Computed values

| Crystal | Symmetry | Case | Method | Calculated lowest direct bandgap [eV] |
|---|---|---|---|---|
| kieserite-type MgH2SeO5 | - | - | PBE | 3.418 |
| zircon-type ScAsO4 | - | - | HSE06 | 5.649 |
| HfSSe | - | 2D slab | PBE | 1.629 |
| LiCd5O3F5 | R3m | -1% biaxial strain in the (0001) plane | PBEsol | 0.804 |